Relaxed structures from a DFT study of these cases:
- a regular Si-Si bond with added H and OH near the interface of SiO2 on Si0.75Ge0.25(001) strained to Si
- a regular Si-Si bond near the interface of SiO2 on Si0.75Ge0.25(001) strained to Si

They can include metastable forms and reference structures, such as a clean host or a free molecule. Learned potentials proposed many of the starting structures, and made any amorphous part.

A periodic cell (Ge20H8O70Si113, charge +2), relaxed in r2SCAN:
211
Lattice="10.8886 0 0 0 10.8886 0 0.5327 0.1803 30.2467" pbc="T T T"
O 2.826 8.217 0.156
O 8.335 2.734 0.259
Si 4.394 4.117 0.646
Si 1.67 7.123 0.596
Si 3.947 9.338 0.626
Si 1.281 1.282 0.693
Si 9.147 9.101 0.749
Si 7.262 1.584 0.765
Si 7.454 7.388 0.761
Si 9.448 3.796 0.857
Si 2.817 5.434 1.846
Si 5.588 8.222 1.939
Si 2.837 0.063 1.959
Si 8.322 5.542 1.971
Si 0.104 8.217 1.966
Si 5.684 2.777 2.052
Si 8.306 10.864 2.085
Si 0.064 2.62 2.175
Si 4.209 6.797 3.249
Si 4.22 1.42 3.32
Si 1.507 4.093 3.312
Si 1.478 9.578 3.328
Si 6.998 4.169 3.387
Si 9.706 6.825 3.371
Si 6.861 9.574 3.396
Si 9.624 1.292 3.508
Si 2.879 8.198 4.635
Si 2.886 2.787 4.697
Ge 0.146 5.432 4.749
Ge 5.539 5.47 4.728
Si 8.307 8.214 4.694
Ge 5.517 0.044 4.776
Si 8.32 2.778 4.759
Ge 0.136 10.84 4.827
Ge 1.526 1.423 6.128
Si 4.199 4.107 6.14
Ge 1.543 6.863 6.108
Ge 6.95 6.867 6.119
Si 4.16 9.526 6.12
Ge 6.938 1.438 6.155
Si 9.666 4.084 6.16
Si 9.62 9.502 6.174
Si 0.136 2.755 7.531
Si 5.56 2.789 7.528
Si 2.879 5.481 7.516
Si 8.307 5.462 7.492
Si 5.552 8.222 7.499
Si 11.016 8.181 7.511
Si 2.851 10.905 7.504
Si 8.306 10.92 7.519
Si 4.188 1.415 8.839
Si 9.647 1.408 8.89
Si 1.524 4.101 8.861
Si 6.956 4.124 8.876
Si 9.657 6.819 8.851
Si 4.213 6.867 8.883
Si 1.487 9.548 8.862
Si 6.928 9.564 8.854
Si 2.893 2.781 10.239
Ge 11.011 5.43 10.234
Si 2.862 8.239 10.246
Si 8.302 8.195 10.182
Ge 5.537 10.941 10.217
Si 8.314 2.793 10.26
Ge 5.577 5.478 10.266
Ge 11.007 10.901 10.264
Ge 1.544 1.415 11.647
Ge 6.88 1.467 11.641
Ge 1.516 6.825 11.628
Si 9.599 9.514 11.599
Si 4.192 9.607 11.642
Si 4.218 4.115 11.667
Si 9.673 4.101 11.682
Ge 6.988 6.871 11.665
Si 8.213 10.876 12.91
Si 11.069 2.768 13.034
Si 2.888 5.463 13.039
Si 10.941 8.146 12.954
Si 5.57 8.272 12.971
Si 2.913 0.089 13.083
Si 5.54 2.822 13.117
Si 8.35 5.479 13.063
Si 9.54 1.368 14.19
Si 1.503 9.437 14.212
Si 4.245 6.93 14.32
Si 1.565 4.101 14.43
Si 7.007 4.144 14.442
Si 6.855 9.639 14.376
Si 9.695 6.824 14.461
Si 4.195 1.502 14.555
Si 11.063 10.938 15.308
Si 8.387 2.701 15.71
Ge 5.714 5.681 15.746
Si 2.818 8.207 15.682
Si 8.31 8.313 15.673
Ge 11.099 5.456 15.839
Ge 5.582 0.116 15.907
Si 3.032 3.026 15.987
O 1.05 1.036 16.225
H 10.588 10.131 16.699
Si 10.068 3.674 17.012
Si 3.84 9.794 17.032
Si 4.199 4.655 17.146
Si 1.815 6.648 17.117
Ge 6.6 7.486 17.083
Si 7.298 1.243 17.172
Si 9.223 9.644 17.303
Si 0.8 2.062 17.478
O 2.316 2.657 17.482
H 2.867 10.738 17.636
O 3.03 5.694 17.672
O 8.377 10.964 17.693
H 9.558 4.018 18.347
O 5.053 4.104 18.418
O 1.087 7.378 18.384
O 6.848 2.142 18.453
Si 5.131 8.724 18.569
O 9.73 8.822 18.61
O 0.337 1.159 18.741
O 7.407 7.154 19.125
Si 6.337 3.498 19.186
O 7.546 4.607 19.257
Si 10.682 7.644 19.295
H 7.769 8.027 19.343
O 9.79 6.282 19.406
O 5.966 9.873 19.396
O 4.611 7.638 19.66
Si 8.271 5.914 19.858
Si 10.995 1.267 20.355
O 9.412 1.238 20.738
O 5.885 3.122 20.666
O 11.155 8.198 20.721
O 0.764 2.666 20.78
Si 5.712 10.419 20.929
O 4.693 0.775 20.98
O 0.779 10.829 21.018
O 3.311 2.965 21.26
Si 4.647 7.657 21.302
O 8.195 6.029 21.446
Si 4.751 2.315 21.503
O 7.125 10.928 21.469
O 1.693 5.011 21.604
O 5.091 9.16 21.741
Si 11.007 9.5 21.689
Si 1.83 3.388 21.765
O 3.153 7.291 21.768
Si 8.654 0.311 21.851
O 5.711 6.596 21.885
O 9.414 9.766 21.859
Si 7.043 6.019 22.608
Si 2.41 6.098 22.574
O 5.228 2.399 23.039
O 6.878 4.491 23.077
O 0.796 9.195 23.106
O 1.475 2.853 23.239
O 8.723 1.015 23.286
O 3.56 5.279 23.366
O 1.376 6.708 23.64
O 7.482 6.969 23.83
H 1.824 3.273 24.034
Si 6.125 3.374 23.98
Si 0.617 8.017 24.214
O 9.948 7.655 24.358
Si 8.109 1.16 24.777
O 7.157 2.467 24.809
Si 3.877 5.087 24.938
O 5.186 4.158 25.025
Si 8.565 7.193 25.029
O 7.265 10.704 25.131
O 2.596 4.278 25.515
O 4.106 6.532 25.601
O 1.215 8.491 25.618
O 9.347 1.407 25.777
O 8.754 5.772 25.788
H 2.72 10.506 25.94
O 8.052 8.35 26.043
O 5.503 8.786 25.97
Si 6.936 9.523 26.203
O 0.742 2.686 26.427
Si 4.572 7.652 26.68
Si 2.096 9.386 26.652
Si 10.149 2.219 26.919
Si 2.009 3.585 26.858
O 9.337 3.582 27.273
Si 8.982 5.168 27.276
O 3.256 8.402 27.254
O 3.155 2.659 27.509
O 5.318 4.19 27.692
O 6.942 10.221 27.664
O 5.412 6.863 27.826
O 1.125 9.972 27.807
O 1.649 4.779 27.87
O 10.2 6.022 27.944
O 5.379 1.481 27.983
O 10.349 1.178 28.146
O 7.623 5.387 28.111
Si 4.575 2.856 28.25
Si 6.041 5.474 28.383
Si 6.16 0.268 28.728
Si 0.598 5.553 28.815
Si 11.03 10.753 28.824
O 9.92 9.721 29.412
O 1.392 6.776 29.509
O 5.11 10.223 29.536
H 7.705 7.346 29.572
O 7.231 0.965 29.709
O 4.381 3.151 29.838
H 2.306 2.38 29.908
O 10.938 4.496 29.895
O 5.781 5.381 29.986
O 0.942 0.316 30.153

A periodic cell (Ge20H8O70Si113, charge +2), relaxed in r2SCAN:
211
Lattice="10.8886 0 0 0 10.8886 0 0.5327 0.1803 30.2467" pbc="T T T"
O 2.806 8.218 0.141
O 8.33 2.724 0.25
Si 1.642 7.124 0.549
Si 4.415 4.122 0.614
Si 3.932 9.342 0.584
Si 1.27 1.309 0.672
Si 7.253 1.58 0.741
Si 7.447 7.389 0.72
Si 9.137 9.119 0.706
Si 9.443 3.806 0.806
Si 2.813 5.435 1.817
Si 2.824 0.066 1.936
Si 0.091 8.229 1.948
Si 5.582 8.224 1.909
Si 8.316 5.548 1.95
Si 5.688 2.784 2.051
Si 8.305 10.864 2.081
Si 0.064 2.647 2.155
Si 4.204 6.799 3.211
Si 4.217 1.416 3.292
Si 1.51 4.102 3.29
Si 9.703 6.826 3.347
Si 1.478 9.577 3.299
Si 7.006 4.17 3.368
Si 6.857 9.567 3.373
Si 9.626 1.31 3.475
Si 2.878 8.194 4.634
Si 2.881 2.779 4.69
Ge 0.149 5.437 4.742
Ge 5.538 5.479 4.715
Si 8.302 8.208 4.697
Ge 5.516 0.043 4.767
Si 8.321 2.781 4.766
Ge 0.139 10.848 4.811
Ge 1.53 1.413 6.118
Ge 6.944 1.425 6.142
Si 4.206 4.1 6.111
Ge 1.546 6.854 6.1
Ge 6.949 6.854 6.113
Si 4.169 9.518 6.107
Si 9.63 9.508 6.149
Si 9.678 4.082 6.151
Si 0.14 2.745 7.545
Si 5.563 2.784 7.526
Si 2.887 5.465 7.519
Si 8.313 5.451 7.506
Si 0.133 8.185 7.512
Si 5.553 8.21 7.515
Si 2.86 10.889 7.517
Si 8.317 10.911 7.527
Si 4.208 1.398 8.831
Si 9.658 6.829 8.84
Si 6.952 9.543 8.849
Si 9.661 1.389 8.898
Si 1.534 4.09 8.859
Si 6.963 4.101 8.873
Si 4.219 6.839 8.886
Si 1.5 9.53 8.868
Si 2.903 2.754 10.245
Ge 11.021 5.453 10.229
Si 8.309 8.18 10.224
Ge 5.569 10.922 10.225
Si 8.317 2.769 10.284
Ge 5.596 5.46 10.291
Si 2.866 8.205 10.275
Ge 11.012 10.868 10.296
Ge 1.571 1.377 11.645
Si 9.667 4.136 11.648
Si 4.245 9.554 11.622
Ge 6.924 1.407 11.668
Si 4.234 4.077 11.661
Ge 1.505 6.812 11.666
Ge 6.995 6.85 11.702
Si 9.619 9.478 11.65
Si 11.067 2.791 12.956
Si 2.919 5.447 13.043
Si 5.586 8.249 13.042
Si 8.251 10.832 13.006
Si 5.575 2.785 13.115
Si 8.374 5.48 13.121
Si 10.95 8.126 13.061
Si 2.962 10.902 13.054
Si 9.638 1.411 14.149
Si 1.561 9.459 14.243
Si 1.557 4.07 14.357
Si 4.246 6.882 14.368
Si 4.264 1.385 14.488
Si 6.988 4.139 14.451
Si 6.925 9.525 14.487
Si 9.643 6.836 14.6
Si 10.842 10.705 15.31
H 9.819 9.645 15.517
Si 8.37 2.665 15.664
Si 2.773 8.119 15.739
Si 2.964 2.832 15.826
Ge 11.091 5.358 15.836
Ge 5.683 5.631 15.794
Ge 5.603 10.908 15.944
Si 8.173 8.178 15.986
O 0.394 0.347 16.771
Si 10.064 3.551 16.978
Si 4.169 4.42 17.021
O 2.167 2.159 17.104
Si 3.901 9.628 17.072
Si 7.365 1.17 17.154
Si 1.817 6.467 17.178
Si 0.633 1.779 17.483
Ge 6.733 7.04 17.519
O 8.552 0.115 17.587
O 3.026 5.45 17.594
H 2.954 10.576 17.715
Si 8.906 9.416 17.817
O 10.4 8.856 18.175
O 5.021 3.822 18.263
H 9.608 3.951 18.32
O 6.878 1.971 18.482
O 1.183 6.948 18.589
Si 5.141 8.495 18.638
O 0.44 1.48 19.033
Si 6.307 3.35 19.123
O 9.53 6.417 19.083
O 7.504 4.449 19.18
Si 10.693 7.572 19.164
O 8.183 9.007 19.228
Si 7.962 6.018 19.375
H 7.361 9.476 19.45
O 5.723 9.809 19.5
O 4.527 7.498 19.775
Si 10.883 1.196 20.54
O 5.752 3.063 20.593
O 9.266 1.026 20.717
O 10.961 8.063 20.673
O 7.738 6.34 20.958
Si 5.514 10.339 21.048
O 0.657 10.673 20.997
O 4.599 0.759 21.148
O 3.164 2.91 21.285
O 0.51 2.465 21.361
Si 4.425 7.596 21.401
Si 4.646 2.337 21.521
O 6.993 10.695 21.563
Si 10.901 9.343 21.665
O 1.487 4.848 21.847
O 2.922 7.169 21.788
O 4.787 9.124 21.831
Si 8.535 0.137 21.874
Si 1.748 3.24 22.027
O 9.346 9.636 22.023
O 5.468 6.613 22.13
Si 6.982 6.11 22.38
Si 2.271 5.987 22.679
O 6.995 4.55 22.837
O 5.179 2.581 23.033
O 0.821 9.039 23.022
O 8.634 0.965 23.246
O 3.495 5.212 23.4
O 1.737 2.712 23.547
O 7.621 6.987 23.586
Si 6.217 3.533 23.84
O 1.348 6.613 23.841
H 2.259 3.165 24.215
Si 0.635 8.004 24.244
O 9.971 7.704 24.461
Si 8.072 1.225 24.724
O 7.206 2.589 24.697
O 5.411 4.428 24.927
Si 3.969 5.138 24.93
Si 8.524 7.215 24.909
O 7.17 10.828 25.17
O 2.834 4.205 25.623
O 4.054 6.608 25.577
O 1.255 8.61 25.592
O 9.34 1.45 25.709
O 8.649 5.807 25.723
O 7.929 8.369 25.892
O 5.417 8.876 25.981
H 2.792 10.585 26.026
Si 6.878 9.572 26.153
O 0.756 2.728 26.415
Si 4.529 7.7 26.67
Si 2.116 9.451 26.664
Si 10.145 2.258 26.844
Si 2.043 3.58 26.878
O 9.325 3.618 27.2
Si 8.936 5.195 27.188
O 3.225 8.426 27.302
O 3.092 2.61 27.635
O 5.252 4.188 27.667
O 6.952 10.191 27.663
O 1.645 4.815 27.836
O 5.388 6.875 27.79
O 1.123 10.02 27.818
O 10.163 6.043 27.872
O 5.394 1.481 27.951
O 10.317 1.22 28.092
O 7.59 5.374 28.068
Si 4.564 2.834 28.25
Si 6.008 5.477 28.323
Si 6.162 0.257 28.691
Si 0.558 5.574 28.743
Si 11.002 10.812 28.785
O 9.899 9.768 29.386
O 1.337 6.791 29.483
H 7.703 7.328 29.535
O 5.09 10.232 29.506
O 7.213 0.95 29.707
O 10.897 4.514 29.832
H 2.331 2.42 29.924
O 4.441 3.108 29.853
O 5.767 5.389 29.941
O 0.886 0.389 30.135

A periodic cell (Ge20H8O70Si113, charge +2), relaxed in r2SCAN:
211
Lattice="10.8886 0 0 0 10.8886 0 0.5327 0.1803 30.2467" pbc="T T T"
O 2.814 8.225 0.113
O 8.344 2.73 0.227
Si 4.406 4.147 0.638
Si 1.649 7.138 0.56
Si 3.946 9.343 0.578
Si 1.269 1.349 0.702
Si 7.261 1.591 0.739
Si 7.452 7.406 0.737
Si 9.149 9.125 0.725
Si 9.444 3.81 0.82
Si 2.8 5.447 1.82
Si 2.827 0.072 1.916
Si 8.321 5.555 1.946
Si 0.101 8.233 1.947
Si 5.578 8.233 1.914
Si 5.699 2.801 2.037
Si 8.297 10.876 2.07
Si 0.045 2.657 2.183
Si 4.199 6.806 3.228
Si 4.214 1.434 3.286
Si 1.5 4.116 3.309
Si 1.479 9.589 3.309
Si 7.008 4.181 3.382
Si 9.702 6.837 3.353
Si 6.851 9.582 3.379
Si 9.61 1.306 3.5
Si 2.872 8.205 4.623
Si 2.88 2.792 4.678
Ge 0.136 5.448 4.746
Ge 5.53 5.476 4.713
Si 8.296 8.219 4.681
Ge 5.504 0.054 4.756
Si 8.313 2.785 4.763
Ge 0.129 10.849 4.811
Ge 1.521 1.427 6.115
Ge 6.924 1.44 6.149
Si 4.19 4.109 6.128
Ge 1.536 6.872 6.104
Ge 6.942 6.871 6.112
Si 4.153 9.532 6.11
Si 9.662 4.089 6.16
Si 9.611 9.507 6.163
Si 0.132 2.752 7.527
Si 5.544 2.789 7.523
Si 2.867 5.478 7.51
Si 8.297 5.462 7.49
Si 5.542 8.223 7.494
Si 11.003 8.184 7.508
Si 2.84 10.905 7.498
Si 8.289 10.917 7.516
Si 4.173 1.413 8.838
Si 9.643 1.395 8.885
Si 1.512 4.098 8.864
Si 6.945 4.12 8.87
Si 9.643 6.821 8.854
Si 4.205 6.86 8.879
Si 1.478 9.546 8.861
Si 6.911 9.563 8.863
Si 2.879 2.773 10.245
Si 8.303 2.779 10.246
Ge 10.997 5.427 10.238
Si 2.851 8.229 10.243
Si 8.286 8.191 10.191
Ge 5.51 10.94 10.229
Ge 5.565 5.468 10.268
Ge 10.993 10.883 10.274
Ge 6.883 1.456 11.639
Ge 1.513 6.814 11.631
Si 9.589 9.492 11.621
Ge 1.531 1.402 11.654
Si 4.213 4.097 11.675
Si 9.646 4.09 11.671
Ge 6.968 6.865 11.677
Si 4.165 9.594 11.652
Si 8.202 10.867 12.925
Si 11.038 2.755 13.019
Si 2.9 5.463 13.043
Si 10.936 8.113 12.974
Si 5.546 8.269 12.984
Si 5.558 2.816 13.123
Si 8.317 5.448 13.067
Si 2.875 10.948 13.104
Si 9.54 1.363 14.205
Si 1.431 9.455 14.265
Si 1.538 4.094 14.389
Si 4.244 6.923 14.351
Si 6.873 9.595 14.403
Si 4.243 1.442 14.526
Si 6.963 4.175 14.5
Si 9.666 6.767 14.473
Si 10.695 10.642 15.398
Si 8.353 2.692 15.723
Si 2.759 8.171 15.683
Si 8.279 8.235 15.701
Ge 5.763 5.808 15.83
Si 2.993 2.936 15.86
Ge 11.066 5.384 15.867
H 9.557 9.488 15.863
Ge 5.604 10.939 15.959
O 0.355 0.367 16.787
Si 10.069 3.563 17.05
O 2.196 2.199 17.133
Si 4.144 4.629 17.066
Si 1.755 6.618 17.141
Si 3.874 9.663 17.053
Si 7.283 1.273 17.236
Si 0.677 1.788 17.504
Ge 6.935 7.324 17.549
O 2.956 5.615 17.641
H 2.939 10.594 17.738
O 8.449 0.242 17.879
H 9.599 3.948 18.401
O 4.939 4.042 18.354
O 6.77 2.138 18.522
O 1.103 7.299 18.478
Si 5.132 8.573 18.625
O 10.309 9.281 18.744
O 0.571 1.295 19.058
Si 9.046 10.229 19.05
Si 6.221 3.522 19.173
O 7.438 4.612 19.233
O 9.559 6.604 19.175
Si 10.703 7.758 19.321
Si 7.986 6.161 19.435
O 5.657 9.879 19.563
O 8.045 9.174 19.706
H 7.1 9.452 19.685
O 4.584 7.512 19.751
O 9.342 0.481 20.431
Si 11.041 1.043 20.56
O 5.645 3.164 20.626
O 11.1 8.013 20.872
O 7.78 6.438 21.027
Si 5.445 10.324 21.137
O 4.628 0.79 21.232
O 0.767 10.613 21.234
O 3.052 2.802 21.328
O 0.382 2.386 21.374
Si 4.404 7.562 21.376
Si 4.592 2.377 21.565
O 2.912 7.064 21.725
O 6.96 10.558 21.699
O 4.667 9.107 21.846
O 1.439 4.786 21.863
Si 11.029 9.256 21.907
Si 8.519 10.794 21.942
Si 1.647 3.18 22.067
O 5.471 6.629 22.122
O 9.44 9.518 22.217
Si 6.984 6.145 22.419
Si 2.291 5.905 22.676
O 7 4.569 22.812
O 8.72 1.016 23.065
O 5.137 2.629 23.058
O 0.924 8.992 23.265
O 3.531 5.137 23.37
O 1.596 2.668 23.581
O 7.577 7.004 23.653
Si 6.234 3.552 23.83
O 1.413 6.52 23.87
H 2.099 3.124 24.267
O 9.995 7.528 24.424
Si 0.667 7.847 24.398
Si 8.169 1.233 24.612
O 7.26 2.562 24.579
O 5.453 4.433 24.934
Si 3.994 5.122 24.925
Si 8.529 7.174 24.961
O 7.317 10.793 25.03
O 9.453 1.483 25.546
O 4.086 6.619 25.511
O 2.849 4.2 25.609
O 8.586 5.771 25.769
O 1.194 8.347 25.814
O 8.047 8.405 25.902
O 5.522 8.854 25.878
H 2.643 10.43 25.856
Si 6.959 9.595 26.101
O 0.791 2.751 26.401
Si 4.624 7.698 26.607
Si 2.117 9.354 26.704
Si 10.186 2.234 26.788
Si 2.07 3.597 26.898
O 9.319 3.559 27.153
Si 8.938 5.138 27.225
O 3.351 8.446 27.271
O 3.108 2.615 27.637
O 6.969 10.273 27.571
O 5.254 4.19 27.656
O 5.497 6.858 27.692
O 1.675 4.838 27.835
O 10.182 5.991 27.85
O 5.391 1.485 27.949
O 1.205 9.995 27.871
O 10.322 1.13 27.966
O 7.616 5.291 28.133
Si 4.576 2.84 28.271
Si 6.028 5.462 28.333
Si 6.182 0.269 28.683
Si 0.574 5.57 28.764
Si 11.027 10.799 28.786
O 9.932 9.76 29.389
O 1.336 6.805 29.48
H 7.705 7.35 29.547
O 5.146 10.197 29.481
O 7.241 0.963 29.678
O 10.914 4.499 29.832
O 4.458 3.124 29.86
O 5.718 5.429 29.928
H 2.343 2.492 29.988
O 0.873 0.483 30.097

A periodic cell (Ge20H8O70Si113, charge +2), relaxed in r2SCAN:
211
Lattice="10.8886 0 0 0 10.8886 0 0.5327 0.1803 30.2467" pbc="T T T"
O 2.844 8.199 0.146
O 8.354 2.721 0.239
Si 4.397 4.112 0.625
Si 1.683 7.111 0.588
Si 3.961 9.32 0.624
Si 1.295 1.262 0.674
Si 7.275 1.577 0.741
Si 7.469 7.376 0.747
Si 9.158 9.092 0.737
Si 9.471 3.781 0.837
Si 2.83 5.424 1.839
Si 2.852 0.049 1.946
Si 5.606 8.206 1.931
Si 5.7 2.773 2.025
Si 8.344 5.529 1.951
Si 0.119 8.212 1.952
Si 8.318 10.856 2.069
Si 0.084 2.604 2.157
Si 4.228 6.782 3.241
Si 4.243 1.408 3.295
Si 1.525 4.076 3.299
Si 1.497 9.569 3.319
Si 7.018 4.157 3.367
Si 9.727 6.813 3.353
Si 6.881 9.56 3.382
Si 9.643 1.28 3.495
Si 2.901 8.189 4.624
Si 2.913 2.77 4.676
Si 8.341 2.769 4.743
Ge 0.167 5.422 4.733
Ge 5.564 5.457 4.717
Si 8.332 8.202 4.679
Ge 5.54 0.034 4.756
Ge 0.161 10.836 4.82
Ge 1.56 1.419 6.121
Ge 6.964 1.423 6.136
Si 4.225 4.085 6.122
Si 9.688 4.077 6.145
Ge 1.566 6.851 6.094
Ge 6.979 6.854 6.107
Si 4.189 9.517 6.105
Si 9.648 9.488 6.158
Si 0.169 2.761 7.518
Si 5.589 2.771 7.513
Si 2.903 5.46 7.491
Si 8.337 5.452 7.487
Si 0.153 8.169 7.501
Si 5.584 8.213 7.483
Si 2.888 10.894 7.496
Si 8.339 10.909 7.498
Si 4.225 1.404 8.837
Si 4.247 6.834 8.845
Si 1.523 9.535 8.847
Si 6.968 9.554 8.837
Si 9.692 1.395 8.86
Si 1.539 4.118 8.864
Si 6.99 4.099 8.861
Si 9.683 6.813 8.852
Si 2.909 2.777 10.213
Si 8.377 2.78 10.234
Ge 5.607 5.456 10.241
Si 2.893 8.192 10.204
Si 8.335 8.193 10.183
Ge 5.594 10.931 10.209
Ge 11.045 10.895 10.246
Ge 11.038 5.456 10.27
Ge 1.573 1.415 11.634
Ge 6.983 1.439 11.621
Si 4.227 4.107 11.636
Ge 7.021 6.839 11.641
Si 4.244 9.534 11.566
Si 9.653 9.511 11.595
Si 9.704 4.089 11.692
Ge 1.545 6.868 11.675
Si 5.597 8.221 12.946
Si 8.313 10.866 12.94
Si 5.617 2.823 13.018
Si 2.908 5.452 13.04
Si 11 8.243 13.032
Si 2.964 10.899 12.961
Si 11.098 2.754 13.056
Si 8.381 5.479 13.071
Si 4.43 1.272 14.3
Si 9.618 1.361 14.271
Si 4.224 6.932 14.313
Si 6.971 9.518 14.328
Si 1.516 9.624 14.319
Si 6.967 4.176 14.417
Si 1.554 4.136 14.451
Si 9.751 6.829 14.464
O 3.578 1.939 15.529
Si 0.328 0.325 15.605
Si 8.318 2.726 15.658
Si 2.795 8.227 15.672
Si 8.37 8.254 15.706
Ge 5.643 5.679 15.758
Ge 5.691 10.857 15.796
Ge 11.109 5.47 15.871
Si 2.826 3.182 16.221
H 10.605 10.183 16.702
Si 9.97 3.689 16.954
Si 3.873 9.806 16.969
Si 7.249 1.236 17.096
Ge 6.627 7.464 17.103
Si 1.791 6.716 17.171
Si 4.165 4.742 17.298
Si 9.2 9.677 17.306
Si 0.529 1.904 17.373
O 2.019 2.545 17.513
H 2.919 10.816 17.506
O 8.344 0.107 17.659
O 3.047 5.85 17.798
H 9.562 4.006 18.328
O 6.67 2.095 18.352
O 1.013 7.427 18.414
O 5.115 4.266 18.542
Si 5.165 8.805 18.549
O 9.707 8.899 18.623
O 10.988 1.085 18.706
O 7.177 6.81 19.025
Si 6.322 3.415 19.226
O 9.669 6.311 19.294
Si 10.575 7.674 19.292
O 7.661 4.337 19.418
H 6.274 6.826 19.426
O 5.873 9.975 19.439
O 4.774 7.618 19.641
Si 8.235 5.792 19.832
Si 10.865 1.236 20.325
O 0.691 2.621 20.717
O 5.819 2.97 20.667
O 9.297 1.237 20.762
O 11.007 8.155 20.759
Si 5.627 10.418 21.001
O 0.662 10.796 20.971
O 4.548 0.714 21.124
O 3.237 2.958 21.245
Si 4.636 7.623 21.297
O 8.171 6.037 21.409
Si 4.652 2.277 21.549
O 1.608 4.979 21.567
O 3.122 7.22 21.641
O 7.021 10.945 21.568
Si 1.736 3.352 21.718
Si 10.901 9.489 21.692
O 5.039 9.114 21.77
Si 8.565 0.322 21.898
O 5.693 6.551 21.872
O 9.323 9.778 21.923
Si 2.356 6.072 22.505
Si 7.043 5.988 22.59
O 6.881 4.451 23.032
O 5.125 2.443 23.08
O 0.753 9.214 23.086
O 1.369 2.821 23.191
O 8.676 1.062 23.312
O 3.506 5.276 23.318
O 1.35 6.727 23.568
O 7.469 6.931 23.818
H 1.745 3.225 23.983
Si 6.085 3.395 23.979
Si 0.595 8.021 24.179
O 9.929 7.652 24.332
Si 8.057 1.181 24.8
O 7.084 2.473 24.834
Si 3.831 5.114 24.893
O 5.189 4.261 24.996
Si 8.553 7.183 25.012
O 7.229 10.709 25.129
O 2.584 4.255 25.473
O 4.016 6.567 25.553
O 1.208 8.473 25.584
O 9.292 1.427 25.804
O 8.77 5.773 25.781
O 5.48 8.777 25.946
H 2.69 10.505 25.894
O 8.029 8.344 26.014
Si 6.912 9.514 26.188
O 0.722 2.682 26.409
Si 4.531 7.653 26.648
Si 2.072 9.388 26.618
Si 1.995 3.583 26.827
Si 10.132 2.228 26.926
O 3.235 8.422 27.241
O 9.337 3.598 27.289
Si 8.977 5.182 27.277
O 3.139 2.664 27.492
O 5.325 4.16 27.667
O 6.928 10.202 27.653
O 1.633 4.795 27.817
O 5.366 6.834 27.774
O 1.094 9.977 27.763
O 5.354 1.458 27.974
O 10.185 6.036 27.963
O 7.604 5.408 28.083
O 10.344 1.188 28.151
Si 4.563 2.842 28.234
Si 6.02 5.464 28.348
Si 6.157 0.257 28.718
Si 0.601 5.55 28.8
Si 11.024 10.752 28.808
O 9.919 9.718 29.398
O 1.408 6.761 29.5
O 5.122 10.209 29.537
H 7.715 7.337 29.559
O 7.236 0.966 29.682
O 4.375 3.147 29.821
H 2.316 2.358 29.887
O 10.965 4.473 29.873
O 5.763 5.383 29.953
O 0.959 0.296 30.13
